Q: What does r2SCAN with half a core hole give for an O atom (of a hydroxyl; neighbours In at 2.10 Å (which has 6 O), In at 2.27 Å (6 O), In at 2.48 Å (7 O); H at 0.973 Å; 0.97 Å from the defect) at interstitial H (charge +1; as a hydroxyl; nearest metals In at 2.4 Å, In at 2.4 Å, In at 2.5 Å, In at 2.7 Å and In at 3.5 Å) in In2O3 in the amorphous state (smeared by 1 eV, energy axis anchored to the peak position measured for ZnO) (remark: not checked against measurements; a learned potential made the glass; the structure isn't a minimum in HSE06)?
A: The O K-edge absorption intensity at the top of peak 1 of 2 (as a cross section) is 1.09 Mb and the O K-edge absorption cross section at the 2nd of 2 peaks is 1.22 Mb.

Q: What does r2SCAN with a full core hole give for an O atom (neighbours Zn at 1.86 Å (which has 4 O), Zn at 1.88 Å (4 O), In at 2.03 Å (4 O)) in amorphous In-Ga-Zn oxide (In:Ga:Zn = 5:1:6) (defect-free, quenched sample 5, 1 eV broadening, energy scale calibrated to ZnO's measured peak) (remark: not checked against measurements; a learned potential made the glass)?
A: The O K-edge absorption intensity at the top of peak 1 of 2 (as a cross section) is 0.69 Mb and the O K-edge absorption cross section at the 2nd of 2 peaks is 1.02 Mb.

Q: What does r2SCAN with a full core hole give for an O atom (neighbours Ga at 1.91 Å (which has 5 O), Zn at 2.01 Å (5 O), Zn at 2.06 Å (4 O), Zn at 2.07 Å (4 O); 2.72 Å from the defect) at an O vacancy (charge 0; the missing O was bonded to 2 Ga and 1 Zn; nearest metals Ga at 1.5 Å, Ga at 1.6 Å, Zn at 2.3 Å, Zn at 3.3 Å and Ga at 3.6 Å) in amorphous ternary oxide containing gallium and zinc in a mole ratio of 1 to 1 (smeared by 1 eV, energy axis anchored to the peak position measured for ZnO) (remark: not checked against measurements; a learned potential made the glass)?
A: The O K-edge absorption intensity at the top of peak 1 of 2 (as a cross section) is 1.30 Mb and the O K-edge absorption cross section at the 2nd of 2 peaks is 0.77 Mb.

Q: What does r2SCAN with a full core hole give for an O atom (neighbours In at 2.06 Å (which has 6 O), In at 2.09 Å (5 O), In at 2.12 Å (6 O), In at 2.36 Å (6 O)) in amorphous ternary oxide containing indium and gallium in a mole ratio of 2 to 1 (quenched structure 4, no defects, broadening of 1 eV, energy axis shifted so the ZnO peak matches experiment) (remark: not checked against measurements; a learned potential made the glass)?
A: The O K-edge absorption intensity at the top of peak 1 of 4 (as a cross section) is 1.06 Mb, the O K-edge absorption cross section at the 2nd of 4 peaks is 0.77 Mb, the O K-edge XANES peak cross-section (peak 3 of 4) is 0.79 Mb and the photoabsorption cross-section σ at O K-edge peak 4 of 4 is 0.40 Mb.